SrO in P6₃/mmc, +1% biaxial strain in the (11-20) plane by DFT-LDA (remark: doubtful) -> electron effective mass 0.69 m₀; vs measured: unstrained SrO (Fm-3m): electron mass = 0.77 m_e (polaron, Hall mobility)
C₂Cl₆Zn in P2₁/c, at 2 GPa by rVV10 -> electron effective mass 1.17 m₀
GeH₃Br in Cmc2₁ by rVV10 -> electron effective mass 0.45 m₀
Sr2Nb2O7 in Cmc21, -4.5% biaxial strain in the (001) plane, other dimensions held by DFT (PBEsol) -> electron effective mass 1.12 m₀
CBr3F in Pnma, at 3 GPa by r2SCAN+D3(BJ) (remark: doubtful) -> electron effective mass 2.88 m₀
Sr₄N₂FBr in R-3m by r2SCAN meta-GGA -> electron effective mass 0.37 m₀
Mg₂GeO₄ in I4/mmm, at 16 GPa by HSE06 hybrid DFT -> electron effective mass 0.36 m₀
C₉H₅N in P-1, -1.5% biaxial strain in the (010) plane by rVV10 (remark: doubtful) -> electron effective mass 1.37 m₀
As₄Te₃S₃ in Cm, +2.4% biaxial strain in the (001) plane, other dimensions held by r2SCAN+D4 (remark: doubtful) -> electron effective mass 0.28 m₀
cubic double perovskite Pb₂ScNbO₆ by MS2 -> electron effective mass 0.26 m₀
NaAgI₆ in P-1, -0.75% biaxial strain in the (001) plane by AM05 (remark: doubtful: it relaxed to a cell whose proportions differ from the given one's by over 8%) -> electron effective mass 0.80 m₀
CsSbTe2 in R3m, +1.2% shear strain between [0001] and [11-20] by HSE06 hybrid DFT -> electron effective mass 0.16 m₀
Mg4SSe2Te in I-42m by r2SCAN meta-GGA -> electron effective mass 0.24 m₀
Sc₂SeTe₂ in R3m, +2.4% biaxial strain in the (0001) plane by r2SCAN+rVV10 -> electron effective mass 0.66 m₀
SnSeO₅ in C2/c by DFT (PBEsol) -> electron effective mass 0.46 m₀
Cs₂YScSe₄ in P-3m1 by DFT (PBEsol) -> electron effective mass 0.54 m₀